First-principles data

Y₃GaSe₂ (0 1 0) [Immm], 5.7-Å-thick slab
functional: r²SCAN
remark: doubtful
work function φ: 3.27 eV

Mg4Co [C2/c], (001) surface, 7.8 Å film
functional: HSE
electronic density of states near the Fermi level (within about 0.2 eV): 0.353 states/eV per atom
degree of spin polarisation around E_F: 2.49 %
largest atomic spin magnetic moment: 1.709 μ_B

MgZn₃Ga₂P₂N₈ [P1]
functional: r2SCAN+D3(BJ)-ATM
harmonic average of the effective mass of holes over crystal directions: 1.060 mₑ
maximum zone-centre vibrational frequency of the computational cell: 933.4 cm-1
alloy formation enthalpy from the Pmn21 parent compounds Mg₂GaPN₄ and Zn₂GaPN₄: -2.054 meV/atom

CdHg₃SeS₃ [R3m]
functional: PBE0-1/3
computed bandgap: 1.83 eV

Mg₂YNi, (001)-oriented film, ≈12-Å-thick layer with the outermost Mg substituted by In, indices in the ordered crystal's lattice basis
functional: HSE
computed bandgap: 0.00 eV

stannite-type Cu₂HgSnSe₄, Bi on the Sn site (Bi_Sn), 1-in-5 replacement
functional: SevenNet-l3i5 (machine-learned potential)
substitution energy: 0.54 eV

Sc₄RuCu₂Ga (10-10) [R-3m], 3.9-Å-thick slab
functional: r²SCAN
surface energy per unit area: 1.61 J/m2

Co2Cu2Al [I4/mmm], (001) surface, 14.2 Å film
functional: DFT-LDA
work function φ: 4.59 eV

Mg3ZnHf4N8 [C2]
functional: HSE
ΔE_f: -1.32 eV/atom

Ti₂CrIr [P4/mmm]
functional: MS-PBEl
electronic density of states near the Fermi level (within about 0.4 eV): 0.857 states/eV per atom

HfPd₉Bi₂ [P4/mmm], neutral native Bi interstitial (Biᵢ), 24 atoms per supercell, pure elements as reference
functional: optB88-vdW
remark: doubtful: it includes the strain energy of another functional's geometry
defect formation energy: 4.64 eV

Th₇Te₁₂ [P-6], neutral native Te interstitial (Teᵢ), supercell of 38 atoms
functional: HSE
electronic density of states near the Fermi level (within about 0.4 eV): 0.205 states/eV per atom